First-principles data

ReIrB$_2$ (space group Imm2, orthorhombic) by r²SCAN → TD-DFT reflectivity R at λ = 58.4 nm 39.2 %, TD-DFT reflectivity R at λ = 30.4 nm 1.35 %, inverse absorption coefficient α⁻¹ at 58.4 nm from time-dependent density functional theory 4.6 nm, inverse absorption coefficient α⁻¹ at 30.4 nm from time-dependent density functional theory 21.2 nm
AlBS3 (space group Cc) by r²SCAN → TD-DFT reflectivity R at λ = 58.4 nm 12.7 %, TD-DFT reflectivity R at λ = 30.4 nm 0.27 %, inverse absorption coefficient α⁻¹ at 58.4 nm from time-dependent density functional theory 17.0 nm, inverse absorption coefficient α⁻¹ at 30.4 nm from time-dependent density functional theory 237.8 nm
zinc-blende BeS (space group F-43m, cubic) by LDA → TD-DFT reflectivity R at λ = 58.4 nm 22.2 %, TD-DFT reflectivity R at λ = 30.4 nm 0.36 %, inverse absorption coefficient α⁻¹ at 58.4 nm from time-dependent density functional theory 13.7 nm, inverse absorption coefficient α⁻¹ at 30.4 nm from time-dependent density functional theory 249.7 nm
Al$_3$BS$_6$ (space group P6$_3$, hexagonal) by r²SCAN → TD-DFT reflectivity R at λ = 58.4 nm 7.7 %, TD-DFT reflectivity R at λ = 30.4 nm 0.19 %, inverse absorption coefficient α⁻¹ at 58.4 nm from time-dependent density functional theory 22.4 nm, inverse absorption coefficient α⁻¹ at 30.4 nm from time-dependent density functional theory 333.8 nm
Li$_5$Si$_2$B$_{12}$ (space group P2$_1$/m, monoclinic) by r²SCAN → TD-DFT reflectivity R at λ = 58.4 nm 10.0 %, TD-DFT reflectivity R at λ = 30.4 nm 0.34 %, inverse absorption coefficient α⁻¹ at 58.4 nm from time-dependent density functional theory 17.9 nm, inverse absorption coefficient α⁻¹ at 30.4 nm from time-dependent density functional theory 95.9 nm
MoRuP (space group Pnma) by r²SCAN → TD-DFT reflectivity R at λ = 58.4 nm 38.6 %, TD-DFT reflectivity R at λ = 30.4 nm 1.1 %, inverse absorption coefficient α⁻¹ at 58.4 nm from time-dependent density functional theory 5.9 nm, inverse absorption coefficient α⁻¹ at 30.4 nm from time-dependent density functional theory 12.1 nm
Os$_2$VSi (space group Fm-3m, cubic) by r²SCAN → TD-DFT reflectivity R at λ = 58.4 nm 24.6 %, TD-DFT reflectivity R at λ = 30.4 nm 0.68 %, inverse absorption coefficient α⁻¹ at 58.4 nm from time-dependent density functional theory 6.3 nm, inverse absorption coefficient α⁻¹ at 30.4 nm from time-dependent density functional theory 23.3 nm
chalcopyrite BeSiN$_2$ (space group I-42d, tetragonal) by r²SCAN → TD-DFT reflectivity R at λ = 58.4 nm 44.3 %, TD-DFT reflectivity R at λ = 30.4 nm 1.2 %, inverse absorption coefficient α⁻¹ at 58.4 nm from time-dependent density functional theory 5.6 nm, inverse absorption coefficient α⁻¹ at 30.4 nm from time-dependent density functional theory 27.8 nm